DFT results

Within r2SCAN, ZrTi₂Fe₄As₄ (Pm) is found to have a mean Bader charge on zirconium atoms of 1.52 e, a mean Bader charge on titanium atoms of 1.36 e, a mean Bader charge on iron atoms of 0.16 e and a mean Bader charge on arsenic atoms of -1.22 e.
MgCuSn (P-62m) was studied in r2SCAN, where its mean Bader charge on magnesium atoms equals 1.57 e, its mean Bader charge on copper atoms equals -0.93 e and its mean Bader charge on tin atoms equals -0.64 e.
Zr₂Mo₃Mn (R-3m) was studied in r2SCAN, where its mean Bader charge on zirconium atoms equals 1.38 e, its mean Bader charge on molybdenum atoms equals -0.80 e and its mean Bader charge on manganese atoms equals -0.35 e.
CaAl₄O₇ (Pmn2₁) was studied in r2SCAN, where its mean Bader charge on calcium atoms equals 1.68 e, its mean Bader charge on aluminum atoms equals 2.56 e and its mean Bader charge on oxygen atoms equals -1.70 e.
Within r2SCAN, NaTlF4 (P3121) is found to have a mean Bader charge on sodium atoms of 0.91 e, a mean Bader charge on thallium atoms of 1.97 e and a mean Bader charge on fluorine atoms of -0.72 e.
Within r2SCAN, Na₂GaBSe₄ (I-4) is found to have a mean Bader charge on sodium atoms of 0.86 e, a mean Bader charge on gallium atoms of 1.05 e, a mean Bader charge on boron atoms of 0.87 e and a mean Bader charge on selenium atoms of -0.91 e.
Within r2SCAN+rVV10, C24H28EuLiN8S4 (C2) is found to have a mean Bader charge on lithium atoms of 0.92 e, a mean Bader charge on europium atoms of 1.90 e, a mean Bader charge on carbon atoms of 0.31 e, a mean Bader charge on nitrogen atoms of -1.33 e, a mean Bader charge on hydrogen atoms of 0.05 e and a mean Bader charge on sulfur atoms of -0.24 e.
Within r2SCAN, Mn5S8 (C2/m) is found to have a mean Bader charge on manganese atoms of 1.32 e and a mean Bader charge on sulfur atoms of -0.83 e.
Sr₃Ce₂ThN₆ (C2/m) was studied in r2SCAN, where its mean Bader charge on strontium atoms equals 1.44 e, its mean Bader charge on cerium atoms equals 1.99 e, its mean Bader charge on thorium atoms equals 2.34 e and its mean Bader charge on nitrogen atoms equals -1.77 e.
Within r2SCAN+rVV10, CsKTl₂Cl₈ (I-4) is found to have a mean Bader charge on cesium atoms of 0.87 e, a mean Bader charge on potassium atoms of 0.88 e, a mean Bader charge on thallium atoms of 1.37 e and a mean Bader charge on chlorine atoms of -0.56 e.
C₁₁H₈BrN₃O (P-1) was studied in r2SCAN+rVV10, where its mean Bader charge on carbon atoms equals 0.37 e, its mean Bader charge on hydrogen atoms equals 0.14 e, its mean Bader charge on oxygen atoms equals -1.23 e, its mean Bader charge on nitrogen atoms equals -1.30 e and its mean Bader charge on bromine atoms equals -0.08 e.
C₁₁H₈Br₂N₄ (Cc) was studied in r2SCAN+rVV10, where its mean Bader charge on carbon atoms equals 0.36 e, its mean Bader charge on hydrogen atoms equals 0.18 e, its mean Bader charge on nitrogen atoms equals -1.30 e and its mean Bader charge on bromine atoms equals -0.10 e.